Simulation summary

formula & case & functional & remark & result \\
\hline
Cu$_2$O(100) with 5.6 bridging OH per 100 Å² (model for the native oxide on copper) & reaction Hf(NMe2)4 → Hf(NMe2)3* + NMe2* (Hf(NMe2)4 = tetrakis(dimethylamido)hafnium) at a full inhibitor layer of aniline (bound by aniline + OH* → C6H6N* + H2O; 4.2 per nm²), less one molecule per cell,, 1.43 nm² cell, gas at 10 Pa & transition-state theory on HSE06-D3(BJ)//r2SCAN+rVV10 & not checked against measurements; from a constrained structure, not a true saddle; the top may be a constrained point on the way into the layer; with estimated vibrations & log10 of the rate constant from the adsorbed state in s⁻¹ at 250 °C -13.3 \\
α-cristobalite SiO2(101) with 4.9 Cl per nm² & reaction BuSH → SBu* + H* (by S-H scission, opening one of the surface's Si-O bonds; BuSH = butanethiol), 1.63 nm² cell, gas at 10 Pa & transition-state theory on rev-vdW-DF2//r2SCAN+rVV10 & this method missed its lab check on sticking probabilities; a lower path may exist; with estimated vibrations & log10 of the rate constant from the adsorbed state in s⁻¹ at 250 °C -7.3 \\
clean TiN(100) surface & reaction RuCp2 → C10H9Ru* + H* (by C-H scission, with the H going to the surface's N; RuCp2 = bis(cyclopentadienyl)ruthenium) at a full inhibitor layer of butylphosphonic acid (bound by BuPO3H2 → PC4H10O3* + ½ H2; 5.6 per nm²), less one molecule per cell,, 1.78 nm² cell, gas at 10 Pa & transition-state theory on rev-vdW-DF2//r2SCAN+rVV10 & not checked against measurements; a structure isn't fully relaxed; from a constrained structure, not a true saddle; with estimated vibrations & log10 of the rate constant from the adsorbed state in s⁻¹ at 250 °C -36.4 \\
clean Ru(0001) & reaction RuCp2 → C10H9Ru* + H* (by C-H scission; RuCp2 = bis(cyclopentadienyl)ruthenium) at a full inhibitor layer of (dimethylamino)trimethylsilane (bound by SiMe3(NMe2) → SiC5H14N* + ½ H2; 1.9 per nm²), 1.57 nm² cell, gas at 10 Pa & transition-state theory on optB88-vdW//r2SCAN+rVV10 & not checked against measurements; an unconfirmed saddle; the inhibitors move aside, over an unknown barrier; with estimated vibrations & log10 of the rate constant from the adsorbed state in s⁻¹ at 250 °C 7.6; log10(k_−1/s⁻¹) for the reverse step at 250 °C 5.5; log10 of the reactive sticking coefficient at 250 °C -3.4 \\
amorphous Al$_2$O$_3$ surface with an OH density of 7.2 nm⁻² & reaction HfCl4 → HfCl3* + Cl*, 1.11 nm² cell, gas at 10 Pa & transition-state theory on optB88-vdW//r2SCAN+rVV10 & r2SCAN+rVV10 missed its lab check on sticking probabilities; includes a surface proton's move; one patch of a glass that a learned potential made; other bonds change too; the slab has a lower form & log10 of the rate constant from the adsorbed state in s⁻¹ at 250 °C 11.7 \\
clean Pt(111) & reaction Hf(NMe2)4 → C8H23HfN4* + H* (by C-H scission; Hf(NMe2)4 = tetrakis(dimethylamido)hafnium) at a full inhibitor layer of acetylacetone (enol) (bound by Hacac → C5H7O2* + ½ H2; 2.4 per nm²), 1.67 nm² cell, gas at 10 Pa & transition-state theory on rev-vdW-DF2//r2SCAN+rVV10 & not checked against measurements; with estimated vibrations & log10 of the rate constant from the adsorbed state in s⁻¹ at 250 °C 7.2 \\
bare Mo(110) & reaction [C2H5O]* + Ru(EtCp)2 → EtCp* + [C2H5O]Ru(EtCp) (Ru(EtCp)2 = bis(ethylcyclopentadienyl)ruthenium) at a full inhibitor layer of ethanol (bound by EtOH → C2H5O* + ½ H2; 5.9 per nm²), less one molecule per cell,, 1.54 nm² cell, gas at 10 Pa & transition-state theory on rev-vdW-DF2//r2SCAN+rVV10 & not checked against measurements; a lower path may exist; from a constrained structure, not a true saddle; the reference layer relaxed to a lower form; with estimated vibrations & log10 of the rate constant from the adsorbed state in s⁻¹ at 250 °C -27.8 \\
OH- and NH-terminated β-Si$_3$N$_4$(0001) (6.0 OH/nm², 6.0 NH/nm²) & reaction O-[C3H9Si]* + Hf(NMe2)4 → O-Hf(NMe2)3* + [C3H9Si]NMe2 (Hf(NMe2)4 = tetrakis(dimethylamido)hafnium) at a full inhibitor layer of (dimethylamino)trimethylsilane (bound by SiMe3(NMe2) + H* → SiC3H9* + C2H7N; 2.0 per nm²), 1.50 nm² cell, gas at 10 Pa & transition-state theory on optB88-vdW//r2SCAN+rVV10 & not checked against measurements; from a constrained structure, not a true saddle; the slab has a lower form; with estimated vibrations & log10 of the rate constant from the adsorbed state in s⁻¹ at 250 °C -10.4 \\